| Compound | Case | Theory | Remark | Result |
|---|---|---|---|---|
| non-crystalline In–Ga–Zn oxide with [In]:[Ga]:[Zn] = 5:1:3 | O atom (bonded to 2 In and 2 Zn at 1.94 to 2.14 Å), defect-free, melt-quenched sample 3 | LAK on r2SCAN geometries | such values missed their lab check; a learned potential made the glass | ¹⁷O quadrupolar coupling constant C_Q 1.95 MHz |
| HfBr4 adsorbed on dried amorphous SiO2, with strained, exposed Si and 1.4 free OH per nm² | coverage 0.69 per nm², intact | rev-vdW-DF2//r2SCAN+rVV10 | the same calculation in r2SCAN+rVV10 missed its lab check; one small patch, and a learned potential made the glass; the surface is metastable, as it has a lower form; at best metastable, as a reacted form is lower in r2SCAN+rVV10 | adsorption energy, defined as E(adsorbate/surface) − E(surface) − E(free adsorbate) -0.97 eV |